Calculated properties

| crystal | symmetry | case | theory | remark | surface energy γ [J m⁻²] | experiment |
|---|---|---|---|---|---|---|
| corundum-type In2O3 | - | (0001) surface plane, 9.7 Å film | SevenNet-l3i5+D3(BJ) (machine-learned potential) | - | 1.30 | - |
| intermetallic FePt2Ni | P4/mmm | (110) surface plane, 3.8 Å film | LDA | doubtful: it includes the strain energy of another functional's geometry | 2.86 | - |
| ordered Ga0.5Al0.5P0.5Sb0.5 | P3m1 | (11-20) surface plane, 4.1 Å film | PBE+D3(BJ) | doubtful: it includes the strain energy of another functional's geometry | 0.60 | - |
| intermetallic Pt2Ni3 | C2/m | (001) surface plane, 12.6 Å film | MEAM (force field) | - | 2.04 | - |
| ordered Hf0.5Ti0.5N | P4/nmm | (100) surface plane, 7.8 Å film | PET-OMAD-S (machine-learned potential) | - | 2.79 | - |
| ordered Ta0.5Nb0.5N | P-6m2 | (11-20) surface plane, 8.9 Å film | PBE | - | 2.97 | - |
| HInO2 | Pmn21 | (100) surface plane, 9.9 Å film | PBEsol | - | 1.25 | - |
| alpha-Co | P63/mmc | (0001) surface plane, 17.8 Å film | PBE | - | 2.14 | Co (β (HCP), P63/mmc): mean surface energy 2.1 J/m² |